DFT results

InBr2I (P63/mmc, no. 194) was studied in MVS, where its CBM effective mass equals 0.90 m_e.
Within GLLB-SC, PbIBr2 (C2/m, no. 12) (remark: doubtful) is found to have a CBM effective mass of 1.01 m_e.
Ac2CrAlO6 (P4/mmm) was studied in mTASK (remark: not the ground state), where its CBM effective mass equals 0.59 m_e.
Within LDA (VWN), CaAt2 (calcium astatide) (P-3m1, no. 164) is found to have a CBM effective mass of 0.20 m_e.
AgScS2 (P3m1, no. 156) was studied in WC, where its CBM effective mass equals 0.82 m_e.
Within PBEsol, HfTi2Pd4Sb4 (Ama2) is found to have a CBM effective mass of 1.10 m_e.
C12H4N2Se2 (P-1, no. 2) was studied in r2SCAN+rVV10, where its CBM effective mass equals 1.64 m_e.
zinc silicate-II (-3% [001] uniaxial strain) was studied in LDA, where its CBM effective mass equals 0.34 m_e.
Within HLE16, AgCuAlInSe4 (I-4) is found to have a CBM effective mass of 0.19 m_e.
TiPdPb (F-43m) was studied in r²SCAN, where its CBM effective mass equals 0.92 m_e.
Within HLE17, NaCdCl3 (R-3, no. 148) (fixed NaCdBr3 cell) is found to have a CBM effective mass of 0.62 m_e.
Within rVV10, C14H18Ag2Cl4N2 (C2/m) (+3% biaxial strain in the (001) plane) is found to have a CBM effective mass of 0.92 m_e.